Simulation summary

[r2SCAN+rVV10] C17H23Cl2N3O2Zn (P1): m*_DOS (electrons) = 6.3 m₀, CB effective density of states at 300 K = 4e+20 cm⁻³, CB1–CB2 separation = 0.37 eV, hole effective mass m_h* = 5.8 m₀, hole density-of-states effective mass = 6.5 m₀, effective density of states in the valence band at 300 K = 4.1e+20 cm⁻³
[DFT (r2SCAN)] MgNiSi (P4/nmm, #129): absolute value of the nuclear quadrupole coupling constant of nickel = 1.78 MHz, highest zero-field quadrupole resonance frequency of the Ni nuclei = 0.888 MHz, principal component of the electric field gradient at the silicon site = -0.21 ×10²¹ V/m², asymmetry parameter of the electric field gradient at Si = 0.00